Relaxed structures from a DFT study of the etch step (*Ge)2GeBr2 + HCl(g) → (*Ge)GeBr2Cl + *GeH (HCl breaking the Ge-Ge back bond; once the site has reacted with 1 Br2) on Ge(111), with one Br on each top Ge atom

They can include metastable forms and reference structures, such as a clean host or a free molecule. Learned potentials proposed many of the starting structures, and made any amorphous part.

A slab (Br11ClGe54H10), relaxed in r2SCAN+rVV10 with the first 27 atoms held:
76
Lattice="11.9997 0 0 -5.9999 10.3921 0 0 0 30" pbc="T T F"
H 0 0 6
H 4 0 6
H 8 0 6
H -2 3.464 6
H 2 3.464 6
H 6 3.464 6
H -4 6.928 6
H 0 6.928 6
H 4 6.928 6
Ge 0 0 7.541
Ge 4 0 7.541
Ge 8 0 7.541
Ge -2 3.464 7.541
Ge 2 3.464 7.541
Ge 6 3.464 7.541
Ge -4 6.928 7.541
Ge 0 6.928 7.541
Ge 4 6.928 7.541
Ge 0 2.309 8.358
Ge 4 2.309 8.358
Ge 8 2.309 8.358
Ge -2 5.773 8.358
Ge 2 5.773 8.358
Ge 6 5.773 8.358
Ge -4 9.237 8.358
Ge 0 9.237 8.358
Ge 4 9.237 8.358
Ge 0.008 2.293 10.793
Ge 8.006 2.295 10.795
Ge 4.002 2.364 10.838
Ge -1.993 5.753 10.797
Ge 2 5.783 10.8
Ge 6.02 5.787 10.802
Ge -3.992 9.239 10.791
Ge 4 9.228 10.783
Ge -0.05 9.252 10.762
Ge 1.947 8.116 11.511
Ge 2.015 1.149 11.625
Ge 10.009 1.139 11.613
Ge 5.996 1.151 11.608
Ge 0.017 4.596 11.613
Ge 8.007 4.598 11.624
Ge -2.011 8.06 11.618
Ge 6.008 8.088 11.623
Ge 4.018 4.702 11.724
Ge 1.976 8.094 13.908
Ge 6.032 1.037 14.05
Ge 2.002 1.053 14.074
Ge 10.029 1.123 14.063
Ge 0.044 4.568 14.06
Ge 8.031 4.567 14.077
Ge -1.981 8.001 14.067
Ge 5.946 7.979 14.064
Ge 4.07 4.434 14.247
H 3.318 7.431 14.189
Ge 0.066 6.879 14.805
Ge 7.983 6.878 14.846
Ge 2.047 10.32 14.812
Ge 5.983 10.281 14.85
Ge 1.985 3.347 14.907
Ge 6.113 3.291 14.882
Ge -1.957 3.427 14.856
Ge -1.982 10.304 14.853
Br 4.298 6.069 15.987
Br 0.103 6.855 17.11
Br 2.106 10.132 17.112
Br 6.197 3.158 17.185
Br 1.968 3.347 17.212
Br -1.933 3.406 17.165
Br 8.021 6.854 17.158
Br -1.961 10.294 17.162
Br 6 10.266 17.161
Cl 3.492 6.797 19.311
Br 0.488 5.035 20.369
Br 0.658 8.824 20.351
Ge 1.858 6.875 20.725

A slab (Br11ClGe54H10), relaxed in r2SCAN+rVV10 with the first 27 atoms held:
76
Lattice="11.9997 0 0 -5.9999 10.3921 0 0 0 30" pbc="T T F"
H 0 0 6
H 4 0 6
H 8 0 6
H -2 3.464 6
H 2 3.464 6
H 6 3.464 6
H -4 6.928 6
H 0 6.928 6
H 4 6.928 6
Ge 0 0 7.541
Ge 4 0 7.541
Ge 8 0 7.541
Ge -2 3.464 7.541
Ge 2 3.464 7.541
Ge 6 3.464 7.541
Ge -4 6.928 7.541
Ge 0 6.928 7.541
Ge 4 6.928 7.541
Ge 0 2.309 8.358
Ge 4 2.309 8.358
Ge 8 2.309 8.358
Ge -2 5.773 8.358
Ge 2 5.773 8.358
Ge 6 5.773 8.358
Ge -4 9.237 8.358
Ge 0 9.237 8.358
Ge 4 9.237 8.358
Ge -0.018 2.291 10.796
Ge 3.999 2.329 10.815
Ge 7.992 2.303 10.793
Ge -2.024 5.766 10.797
Ge 1.966 5.751 10.794
Ge 6.015 5.83 10.789
Ge 0.014 9.223 10.818
Ge 4.056 9.216 10.792
Ge -3.974 9.256 10.768
Ge 5.997 1.15 11.631
Ge 9.977 1.131 11.613
Ge 2.002 1.16 11.606
Ge -0.033 4.597 11.621
Ge 7.973 4.607 11.617
Ge 4.004 4.679 11.614
Ge 2.052 8.049 11.614
Ge -2.002 8.079 11.61
Ge 6.071 8.117 11.658
Ge 1.927 1.047 14.043
Ge 5.639 7.865 14.042
Ge 5.969 1.139 14.09
Ge 10.024 1.102 14.059
Ge 3.871 4.457 14.072
Ge -0.077 4.572 14.073
Ge 7.982 4.656 14.068
Ge -2.124 8.081 14.051
Ge 1.781 8.059 14.075
Ge 7.808 6.996 14.754
Ge 5.962 10.18 14.765
Ge 1.861 3.324 14.866
Ge 9.928 3.407 14.854
Ge 5.992 3.493 14.875
Ge -0.194 6.874 14.865
Ge -2.038 10.377 14.859
Ge 2.017 10.373 14.887
Br 3.161 6.473 15.539
Br 7.932 6.962 17.103
Br 5.969 10.301 17.078
Br 1.923 3.35 17.172
Br 9.939 3.397 17.163
Br 5.935 3.531 17.183
Br -0.154 6.91 17.173
Br 2.055 10.279 17.189
Br -2.027 10.379 17.165
H 5.807 7.177 18.153
Cl 4.68 7.066 18.808
Br 10.315 0.261 20.327
Br -4.407 9.06 20.263
Ge 5.404 8.698 21.097

A slab (Br11ClGe54H10), relaxed in r2SCAN+rVV10 with the first 27 atoms held:
76
Lattice="11.9997 0 0 -5.9999 10.3921 0 0 0 30" pbc="T T F"
H 0 0 6
H 4 0 6
H 8 0 6
H -2 3.464 6
H 2 3.464 6
H 6 3.464 6
H -4 6.928 6
H 0 6.928 6
H 4 6.928 6
Ge 0 0 7.541
Ge 4 0 7.541
Ge 8 0 7.541
Ge -2 3.464 7.541
Ge 2 3.464 7.541
Ge 6 3.464 7.541
Ge -4 6.928 7.541
Ge 0 6.928 7.541
Ge 4 6.928 7.541
Ge 0 2.309 8.358
Ge 4 2.309 8.358
Ge 8 2.309 8.358
Ge -2 5.773 8.358
Ge 2 5.773 8.358
Ge 6 5.773 8.358
Ge -4 9.237 8.358
Ge 0 9.237 8.358
Ge 4 9.237 8.358
Ge 0.005 2.306 10.797
Ge 4.002 2.325 10.807
Ge 8.014 2.303 10.793
Ge -1.987 5.764 10.793
Ge 2.024 5.769 10.796
Ge 6.018 5.763 10.772
Ge -4.012 9.228 10.807
Ge -0.003 9.24 10.789
Ge 4.016 9.219 10.796
Ge 10.009 1.137 11.617
Ge 2.006 1.151 11.63
Ge 6.001 1.161 11.608
Ge 0.02 4.62 11.616
Ge 8.018 4.608 11.616
Ge -2.005 8.079 11.608
Ge 1.993 8.086 11.601
Ge 4.035 4.644 11.658
Ge 5.996 8.04 11.658
Ge 1.86 8.164 14.03
Ge 10.023 1.096 14.066
Ge 1.969 1.172 14.081
Ge 5.946 1.214 14.052
Ge 0.063 4.628 14.065
Ge 8.109 4.556 14.065
Ge 4.202 4.98 14.098
Ge 5.788 7.727 14.097
Ge -2.078 8.1 14.052
H 3.082 7.458 14.621
Ge 7.949 0.061 14.837
Ge 6.034 3.529 14.826
Ge 2.158 3.617 14.829
Ge -0.079 6.942 14.837
Ge 7.961 6.866 14.826
Ge 5.946 10.178 14.83
Ge 3.969 0.018 14.852
Ge -1.893 3.403 14.855
Br 6.068 3.418 17.138
Br 2.052 3.495 17.139
Br -3.926 6.892 17.138
Br 0.054 6.929 17.143
Br 2.026 10.345 17.144
Br 6 10.331 17.14
Br -1.938 3.428 17.163
Br 4.157 6.838 17.162
Br -1.971 10.375 17.16
Ge 4.088 6.877 19.452
Cl 2.328 7.9 20.069
Br 4.036 4.753 20.262
Br 5.907 7.973 20.263

A slab (Br11ClGe54H10), relaxed in r2SCAN+rVV10 with the first 27 atoms held:
76
Lattice="11.9997 0 0 -5.9999 10.3921 0 0 0 30" pbc="T T F"
H 0 0 6
H 4 0 6
H 8 0 6
H -2 3.464 6
H 2 3.464 6
H 6 3.464 6
H -4 6.928 6
H 0 6.928 6
H 4 6.928 6
Ge 0 0 7.541
Ge 4 0 7.541
Ge 8 0 7.541
Ge -2 3.464 7.541
Ge 2 3.464 7.541
Ge 6 3.464 7.541
Ge -4 6.928 7.541
Ge 0 6.928 7.541
Ge 4 6.928 7.541
Ge 0 2.309 8.358
Ge 4 2.309 8.358
Ge 8 2.309 8.358
Ge -2 5.773 8.358
Ge 2 5.773 8.358
Ge 6 5.773 8.358
Ge -4 9.237 8.358
Ge 0 9.237 8.358
Ge 4 9.237 8.358
Ge -0.005 2.305 10.792
Ge 4.011 2.315 10.806
Ge 8.002 2.307 10.796
Ge -2.008 5.768 10.793
Ge 1.989 5.771 10.778
Ge 5.979 5.769 10.795
Ge -3.991 9.237 10.786
Ge 0.021 9.225 10.804
Ge 3.986 9.215 10.795
Ge 10.001 1.137 11.611
Ge 2.006 1.16 11.611
Ge 6.007 1.15 11.634
Ge -0.011 4.611 11.617
Ge 7.985 4.621 11.616
Ge -1.989 8.085 11.612
Ge 6.01 8.089 11.597
Ge 3.971 4.639 11.664
Ge 2.007 8.049 11.675
Ge 6.126 8.127 14.026
Ge 10.005 1.1 14.058
Ge 2.06 1.189 14.054
Ge 6.061 1.167 14.084
Ge -0.079 4.577 14.067
Ge 7.966 4.625 14.065
Ge 3.853 4.916 14.109
Ge 2.256 7.762 14.12
Ge -1.923 8.096 14.057
H 4.889 7.395 14.57
Ge 0.051 0.031 14.841
Ge 1.974 3.514 14.836
Ge 5.886 3.594 14.841
Ge -3.917 6.937 14.835
Ge 0.068 6.898 14.817
Ge 2.076 10.205 14.834
Ge 4.052 0.018 14.852
Ge 9.925 3.406 14.856
Br 1.949 3.421 17.147
Br -0.042 6.903 17.134
Br 7.964 6.923 17.143
Br 2.028 10.344 17.141
Br 5.995 10.343 17.149
Br 9.963 3.426 17.163
Br 5.97 3.482 17.15
Br 3.887 6.849 17.184
Br -1.996 10.383 17.16
Ge 3.955 6.869 19.471
Cl 5.775 7.775 20.096
Br 3.872 4.742 20.274
Br 2.208 8.074 20.287
